First-principles data

crystal  case  method  remark  result
Ga2O3 in the amorphous phase  O atom (bonded to 4 Ga; 3.06 Å from the defect) at an O vacancy (charge 0; the missing O was bonded to 3 Ga; nearest metals Ga at 1.5 Å, Ga at 1.6 Å, Ga at 2.5 Å, Ga at 3.3 Å and Ga at 3.3 Å)  DFT-r2SCAN  such values missed their lab check; a learned potential made the glass  ¹⁷O quadrupolar coupling constant C_Q -2.90 MHz; asymmetry parameter of the nuclear quadrupole interaction 0.53
a-In–Ga–Zn–O with cation ratio In:Ga:Zn = 3:1:1  O atom (bonded to 3 In and 1 Zn; 2.84 Å from the defect) at an O vacancy holding two H (charge 0; as two H on metals; the missing O was bonded to 3 In and 1 Ga; nearest metals Ga at 1.8 Å, In at 2.3 Å, In at 2.7 Å, In at 2.7 Å and In at 3.4 Å)  LAK on r2SCAN geometries  such values missed their lab check; a learned potential made the glass; the sign means little, as η is near 1  ¹⁷O quadrupolar coupling constant C_Q 1.81 MHz
a-In–Ga–Zn–O with cation ratio In:Ga:Zn = 1:2:1  O atom (bonded to 1 In and 2 Ga; 2.71 Å from the defect) at an O vacancy holding one H (charge +1; as H on metal; the missing O was bonded to 1 In, 2 Ga and 1 Zn; nearest metals Zn at 1.9 Å, In at 2.0 Å, Ga at 2.4 Å, Ga at 2.9 Å and Ga at 3.2 Å)  LAK on r2SCAN geometries  such values missed their lab check; a learned potential made the glass; includes a lasting rearrangement of the glass  ¹⁷O quadrupolar coupling constant C_Q 5.18 MHz
a-In–Ga–Zn–O with cation ratio In:Ga:Zn = 1:3:2  O atom (neighbours Ga at 1.80 Å (which has 4 O), Zn at 1.99 Å (4 O), In at 2.06 Å (4 O); 2.81 Å from the defect) at interstitial H (charge -1; as H on metal; nearest metals In at 1.8 Å, Ga at 2.7 Å, Ga at 2.7 Å, Zn at 2.8 Å and Zn at 2.9 Å)  DFT-r2SCAN  such values missed their lab check; a learned potential made the glass; usually not the lowest form at this charge  ¹⁷O quadrupolar coupling constant C_Q 4.22 MHz; asymmetry parameter of the nuclear quadrupole interaction 0.55
amorphous phase of InGaZnO4 (3 K/ps quench)  O atom (neighbours Ga at 1.83 Å (which has 4 O), Ga at 1.84 Å (4 O), In at 2.25 Å (6 O); 2.84 Å from the defect) at interstitial H (charge -1; as H on metal; nearest metals In at 1.7 Å, Zn at 2.5 Å, Ga at 2.7 Å, Ga at 2.7 Å and Ga at 3.6 Å)  HSE06 on r2SCAN geometries  such values missed their lab check; a learned potential made the glass; usually not the lowest form at this charge; includes a lasting rearrangement of the glass  ¹⁷O quadrupolar coupling constant C_Q 5.26 MHz; asymmetry parameter of the nuclear quadrupole interaction 0.50
amorphous In-Ga-Zn oxide (In:Ga:Zn = 4:1:1)  O atom (bonded to 2 In and 1 Ga; 1.52 Å from the defect) at interstitial H (charge -1; as a hydroxyl; nearest metals In at 2.6 Å, In at 2.6 Å, Zn at 2.7 Å, In at 2.8 Å and In at 2.8 Å)  HSE06 on r2SCAN geometries  such values missed their lab check; a learned potential made the glass; metals trap two of the electrons, and in HSE06 such forms are almost never as stable as charge +1  ¹⁷O quadrupolar coupling constant C_Q 3.78 MHz
In-Zn-O in the amorphous phase (In:Zn at. ratio 1:1)  O atom (bonded to 1 In and 3 Zn at 1.92 to 2.16 Å), defect-free quenched configuration #1  DFT-r2SCAN  such values missed their lab check; a learned potential made the glass  ¹⁷O quadrupolar coupling constant C_Q 2.36 MHz; asymmetry parameter of the nuclear quadrupole interaction 0.46
a-In–Ga–Zn–O with cation ratio In:Ga:Zn = 2:1:1  O atom (bonded to 2 In and 1 Zn; to 3 In and 1 Zn without the defect; 3.84 Å from the defect) at interstitial H (charge -1; as a hydroxyl; nearest metals Zn at 2.4 Å, Ga at 2.9 Å, In at 2.9 Å, In at 2.9 Å and In at 3.0 Å)  DFT-r2SCAN  such values missed their lab check; a learned potential made the glass; it may ionize in a larger cell; metals trap two of the electrons, and in HSE06 such forms are almost never as stable as charge +1; the sign means little, as η is near 1  ¹⁷O quadrupolar coupling constant C_Q -3.00 MHz; asymmetry parameter of the nuclear quadrupole interaction 0.92